Calculated properties

r2SCAN ΔSCF on r2SCAN+rVV10 geometries run on OH-terminated α-cristobalite SiO2(101) bearing 4.9 single Si–OH groups per square nanometer, O atom (in C4H11HfO3; bonded to H and Hf; accepting an H bond from O) of the adsorbed product of the step O-Hf(OEt)3* + H2O → O-Hf(OH)(OEt)2* + EtOH (earlier: Hf(OEt)4 monomer binds at O-H and loses OEt as EtOH), adsorption density 0.61 nm⁻² (remark: its lab check passed, but had no case like this; the product may have lower forms) finished: O 1s core-electron binding energy (CEBE) from the adsorbate-free substrate's vacuum level on a scale anchored to one measured line = 537.62 eV, ΔBE(O 1s) vs. the substrate peak = -0.35 eV, initial-state part of BE(O 1s) − BE(substrate O 1s) = -0.34 eV, final-state term of ΔE_B(O 1s) relative to the substrate peak = -0.01 eV